First-principles data

Q: What does r2SCAN meta-GGA give for Al₈Mo₃ (space group No. 12) (remark: it has a gap in HSE06, so may be no metal)?
A: The length of lattice vector a is 9.175 Å, the lattice constant b is 3.6323 Å and the c-axis lattice parameter is 10.0286 Å.

Q: What does PBE0-D3(BJ)//ωB97X-D3(BJ) give for the dissociation of gaseous ReH into Re and H atoms (remark: not checked against measurements)?
A: The energy required to break the bond at T = 0 K is 2.17 eV.

Q: What does optB88-vdW//rev-vdW-DF2 give for Si₂H₆* → SiH₃SiH₂* + H* on Ru(0001) precovered with 11.8 Si/nm² (A = 1.02 nm²) (remark: the same calculation in rev-vdW-DF2 missed its lab check on clean surfaces' barriers; the surface itself rearranges; the layer rearranges into a lower form than its reference; the layer has a lower arrangement that the search missed)?
A: The reverse E_a relative to isolated adsorbed products is 1.71 eV.

Task: estimate the r²SCAN on HSE06 geometries result for a substitutional carbon impurity paired with a hydrogen interstitial in diamond cubic Si (space group No. 227) (charge 0, spin 1/2, about C3v symmetry, nucleus: Si with 4 Si at 2.35 to 2.37 Å, 3.86 Å from the atom with the most spin, mean of 6 alike) (remark: the isotropic part lacks core polarization).
Answer: isotropic hyperfine interaction with the ²⁹Si nucleus -8.25 MHz and ²⁹Si dipolar hyperfine coupling T (A∥ = a_iso + 2T) -0.71 MHz